HSE06 run on cubic ZrMnCoGe (F-43m, cubic), -1.5% (001) biaxial strain finished: calculated direct gap Eg,dir = 1.513 eV, E(ε) − E(0) = 7.846 meV per atom, average in-plane stress (tensile positive) = -6.368 GPa
r2SCANh run on monoclinic Cu2CdGeSe3Te (Cm, monoclinic), uniaxially strained by +0.5% along [010] finished: calculated direct gap Eg,dir = 0.681 eV